DFT (r2SCAN) gives migration of the Cl interstitial in LaAlO3 (rhombohedral, -1 charge state) (remark: The lowest form's or the saddle's largest moves, in the smaller cell and then in HSE06, add up to over 0.8 Å, so HSE06's value is less sure; this method missed its lab check) a barrier to long-range migration in 3D of 1.05 eV.

RPA+ on HSE06's orbitals gives diffusion of the Bi_{Si}-V_{Si} complex in SiC (4H, +1 charge state, unpaired electrons: 2) (remark: The program warned of gap_may_close and lost_moment; this method missed its lab check) an energy barrier for diffusion within the (0 0 1) plane of 6.98 eV.

RPA+ on r²SCAN's orbitals predicts that migration of the C interstitial in MoS2 (bulk 2H, neutral) (remark: this method missed its lab check) has an energy barrier for diffusion within the (0 0 1) plane of 2.04 eV.

CCSD(T) embedded in RPA+ gives migration of the Ni interstitial in WSe2 (bulk 2H, neutral) (remark: It changes RPA+ by unusually much, and no larger region or basis confirmed that; this method missed its lab check) an energy barrier for diffusion within the (0 0 1) plane of 1.40 eV.

RPA+ on r²SCAN's orbitals predicts that migration of the Zn interstitial in Ge (diamond-cubic, +2 charge state) has a barrier to long-range migration in 3D of 0.23 eV.

RPA+ on r²SCAN's orbitals gives B migration by the interstitial mechanism in Si (diamond-cubic, charge +1) a barrier to long-range migration in 3D of 0.59 eV.

DFT (r2SCAN) gives Ta migration by the interstitial mechanism in SnO [P4/nmm] (tetragonal, charge +2, unpaired electrons: 1) (remark: r2SCAN's barrier changed by +0.33 eV from the smaller supercell to the larger, so it may not be converged in the cell's size; In r2SCAN a form with the displaced host atom further from the guest, or the host further rearranged, lies up to 0.5 eV below the lowest compact form) a migration energy barrier Em parallel to the (0 0 1) plane of 1.92 eV.

RPA+ on HSE06's orbitals predicts that migration of the H interstitial in GaN (wurtzite, +1 charge state) (remark: this method missed its lab check) has an energy barrier for diffusion within the (0 0 1) plane of 1.03 eV.

r²SCAN on a learned potential's paths predicts that vacancy-mediated S self-diffusion in Sc2SbS [#62] (path: the easiest) has a migration barrier of 2.75 eV.

RPA+ on r²SCAN's orbitals predicts that N migration by the interstitial mechanism in Y3Al5O12 (garnet, charge +3) (remark: this method missed its lab check) has a barrier to long-range migration in 3D of 0.97 eV.

DFT (r2SCAN) predicts that diffusion of the Zn_{Co}-V_{Co} complex in CoSi2 [#225] (fluorite-type) has an E_mig for 3D diffusion of 3.03 eV and a max. ETS over solute jumps of 2.23 eV.

RPA+ on HSE06's orbitals predicts that migration of the He interstitial in Ga2O3 (β-phase, neutral) (remark: this method missed its lab check) has a migration energy along the [0 1 0] direction of 0.61 eV.

DFT (r2SCAN) predicts that diffusion of the O_{F}-V_{F} complex in YF3 (orthorhombic, neutral) (remark: this method missed its lab check) has a barrier to long-range migration in 3D of 0.49 eV.

CCSD(T) embedded in RPA+ predicts that migration of the F interstitial in Al2O3 (corundum, -1 charge state) (remark: this method missed its lab check) has a barrier to long-range migration in 3D of 2.47 eV.

DFT (r2SCAN) predicts that Fe migration by the interstitial mechanism in HfO2 [Pca21] (polar orthorhombic, charge 0, unpaired electrons: 2) has a migration energy along [0 0 1] of 1.57 eV, a diffusion barrier in the (0 1 0) plane (upper limit) of 1.82 eV and a 3D migration energy Em (upper bound) of 3.13 eV.

RPA+ on r²SCAN's orbitals gives vacancy-mediated O self-diffusion in GeO2 (rutile, +2 charge state) (remark: not checked against measurements) a migration energy for a nearest-neighbour jump of 2.42 Å of 0.65 eV.